At the AM05 level, SrAlO₃ (space group Pm-3m, No. 221) (+1.5% shear strain between [110] and [001]) shows a near-Fermi-level density of states (DOS, window half-width ≈ 0.2 eV) of 0.763 states/eV per atom, an E_strained − E_unstrained of 0.497 meV atom⁻¹ and a shearing stress of 0.999 GPa. According to LDA, ordered HfTa₀.₅Nb₀.₅C₂ (space group I4/mmm, No. 139) has a near-Fermi-level density of states (DOS, window half-width ≈ 0.2 eV) of 0.296 states/eV per atom. According to r²SCAN, CaNiAgSi₂ (space group I-4m2, No. 119) (on the lattice of CaNiCuSi2) has a near-Fermi-level density of states (DOS, window half-width ≈ 0.2 eV) of 0.468 states/eV per atom. At the r²SCAN level, purple plague (gold dialuminide) (space group Fm-3m, No. 225) (-1% biaxial strain in the (111) plane) shows a near-Fermi-level density of states (DOS, window half-width ≈ 0.2 eV) of 0.291 states/eV per atom, a Fermi-surface average of vF of 11.12 10⁵ m/s, an E_strained − E_unstrained of 2.142 meV atom⁻¹ and an average of the two in-plane principal stresses (tension taken as positive) of -1.916 GPa. According to optPBE-vdW, Ti₃Cu₃SiGe₂ (space group P-62m, No. 189) (on the lattice of Sc3Cu3SiGe2) has a near-Fermi-level density of states (DOS, window half-width ≈ 0.2 eV) of 1.000 states/eV per atom. At the SCAN level, ZrW₂Mo₂C₅ (space group P3m1, No. 156) (on the lattice of TaW2Mo2C5) shows a near-Fermi-level density of states (DOS, window half-width ≈ 0.2 eV) of 0.341 states/eV per atom. According to rMS-RPBEl, Nb₃WMo₄ (space group P4/mmm, No. 123) has a near-Fermi-level density of states (DOS, window half-width ≈ 0.2 eV) of 0.538 states/eV per atom. At the rev-vdW-DF2 level, BaPt₃Cu₂ (space group P6/mmm, No. 191) shows a near-Fermi-level density of states (DOS, window half-width ≈ 0.2 eV) of 0.502 states/eV per atom. According to WC, V2Fe (space group P-3m1) has a near-Fermi-level density of states (DOS, window half-width ≈ 0.2 eV) of 0.608 states/eV per atom. At the HSE level, LaPtIn₃ (space group I4mm, No. 107) (+1% biaxial strain in the (001) plane) shows a near-Fermi-level density of states (DOS, window half-width ≈ 0.2 eV) of 0.386 states/eV per atom, an E_strained − E_unstrained of 1.050 meV atom⁻¹ and an average of the two in-plane principal stresses (tension taken as positive) of 0.669 GPa. According to r2SCAN+rVV10, InRu2Al3 (space group P4/mmm) has a near-Fermi-level density of states (DOS, window half-width ≈ 0.2 eV) of 0.199 states/eV per atom. According to LDA, W2AlC (space group P63/mmc) (on the lattice of Ti2AlC) has a near-Fermi-level density of states (DOS, window half-width ≈ 0.2 eV) of 0.601 states/eV per atom. At the SCAN level, A15 Mo₃Ir (at 7.5 GPa) shows a near-Fermi-level density of states (DOS, window half-width ≈ 0.2 eV) of 0.942 states/eV per atom. At the optB88-vdW level, TaVCSi (space group P-3m1, No. 164) shows a near-Fermi-level density of states (DOS, window half-width ≈ 0.2 eV) of 0.442 states/eV per atom. According to HSE, Ta₄NiCo (space group I422, No. 97) (+0.5% uniaxial strain along [001]) has a near-Fermi-level density of states (DOS, window half-width ≈ 0.2 eV) of 0.729 states/eV per atom, an E_strained − E_unstrained of 0.413 meV atom⁻¹ and an applied uniaxial stress (σ > 0 for tension) of 1.746 GPa. According to optB88-vdW, Hf₄BN₃ (space group Pm-3m, No. 221) has a near-Fermi-level density of states (DOS, window half-width ≈ 0.2 eV) of 0.280 states/eV per atom. According to PBEsol+D3(BJ), In₂SnPb (space group I-4m2, No. 119) (+2% uniaxial strain along [010], other dimensions held) has a near-Fermi-level density of states (DOS, window half-width ≈ 0.2 eV) of 0.543 states/eV per atom. At the HISS+SOC level, LuCuGe (space group P6₃mc, No. 186) shows a near-Fermi-level density of states (DOS, window half-width ≈ 0.2 eV) of 0.081 states/eV per atom. At the HSE level, YNi₄Ge (space group Cmmm, No. 65) shows a near-Fermi-level density of states (DOS, window half-width ≈ 0.2 eV) of 0.429 states/eV per atom, a Hill-averaged shear modulus GH of 69.25 GPa, a Young's modulus (Voigt–Reuss–Hill average) of 180.7 GPa, a polycrystalline Poisson's ratio ν (Hill average) of 0.305, a speed of sound (longitudinal, polycrystalline) of 5.562 km/s and a transverse wave speed cT in a polycrystalline solid of 2.948 km/s. According to r²SCAN, TaAu₅ (space group C2/m, No. 12) (+3% biaxial strain in the (001) plane) has a near-Fermi-level density of states (DOS, window half-width ≈ 0.2 eV) of 0.485 states/eV per atom, an E_strained − E_unstrained of 15.63 meV atom⁻¹ and an average of the two in-plane principal stresses (tension taken as positive) of 4.549 GPa. According to LDA+SOC, Ir2CoNi (space group C2/m) has a near-Fermi-level density of states (DOS, window half-width ≈ 0.2 eV) of 1.480 states/eV per atom, a maximum local spin moment of 1.375 μB and a maximum magnitude of the site-projected orbital moment of 0.079 μB. According to HSE, Ta₂W₂Ru (space group I4/mmm, No. 139) has a near-Fermi-level density of states (DOS, window half-width ≈ 0.2 eV) of 0.445 states/eV per atom. At the PBEsol+U level, Gd₃GaO (space group Pm-3m, No. 221) (-3.6% uniaxial strain along [001]) (remark: not the ground state) shows a near-Fermi-level density of states (DOS, window half-width ≈ 0.2 eV) of 0.499 states/eV per atom, a spin polarisation of the electronic states near the Fermi level of 28.52 %, a maximum local spin moment of 6.991 μB, an E_strained − E_unstrained of 13.40 meV atom⁻¹ and an applied uniaxial stress (σ > 0 for tension) of -5.896 GPa. According to r²SCAN, HfCuCd (space group P4/nmm, No. 129) has a near-Fermi-level density of states (DOS, window half-width ≈ 0.2 eV) of 0.730 states/eV per atom, an isotropically averaged Drude plasma energy of 3.873 eV, a basal-plane Drude plasma energy ħω_p of 4.170 eV, a Drude plasma energy ħω_p along the c axis of 3.198 eV, a direction-averaged ρλ of 13.09 10⁻¹⁶ Ω m² and a basal-plane ρλ of 11.19 10⁻¹⁶ Ω m². At the LDA level, Mg₂EuAs₂ (space group P-3m1, No. 164) shows a near-Fermi-level density of states (DOS, window half-width ≈ 0.2 eV) of 0.953 states/eV per atom, a spin polarisation of the electronic states near the Fermi level of 97.79 % and a maximum local spin moment of 6.740 μB. According to r2SCAN+SOC, LaAu2Pt3 (space group Cmmm) has a near-Fermi-level density of states (DOS, window half-width ≈ 0.2 eV) of 0.526 states/eV per atom. At the SOGGA11 level, MgHfIr₂ (space group Fm-3m, No. 225) shows a near-Fermi-level density of states (DOS, window half-width ≈ 0.2 eV) of 0.102 states/eV per atom, an isotropically averaged Drude plasma energy of 1.915 eV and a direction-averaged ρλ of 81.41 10⁻¹⁶ Ω m². According to HSE, MoCuAl2 (space group P4/mmm) has a near-Fermi-level density of states (DOS, window half-width ≈ 0.2 eV) of 0.227 states/eV per atom, a spin polarisation of the electronic states near the Fermi level of 31.18 % and a maximum local spin moment of 0.619 μB. At the HSE level, TiAl₂Si (space group Cmcm, No. 63) shows a near-Fermi-level density of states (DOS, window half-width ≈ 0.2 eV) of 0.257 states/eV per atom. According to r²SCAN, ZrPdGeSi (space group Pmn2₁, No. 31) has a near-Fermi-level density of states (DOS, window half-width ≈ 0.2 eV) of 0.240 states/eV per atom. According to r²SCAN, Sb₃Ga₂N₄As (space group R3m, No. 160) has a near-Fermi-level density of states (DOS, window half-width ≈ 0.2 eV) of 0.238 states/eV per atom. According to GGA-PBEsol, Ga₂PN (space group P4/mmm, No. 123) (+1.2% biaxial strain in the (001) plane) has a near-Fermi-level density of states (DOS, window half-width ≈ 0.2 eV) of 0.452 states/eV per atom, a Fermi-surface average of vF of 5.261 10⁵ m/s, an E_strained − E_unstrained of 3.440 meV atom⁻¹ and an average of the two in-plane principal stresses (tension taken as positive) of 3.108 GPa.